Crystal, Space group, Case, Method, Remark, Energy relative to the P3m1 ordering with 40% unlike pairs [meV/atom]
trigonal In2GaAlN4, "P3m1, #156", P3m1 order with 10% unlike pairs, PBE+D3(BJ), doubtful: it includes the strain energy of another functional's geometry, 2.336
trigonal Mg2CdZnO4, "P3m1, #156", P3m1 order with 20% unlike pairs, LDA, doubtful: it includes the strain energy of another functional's geometry, 5.853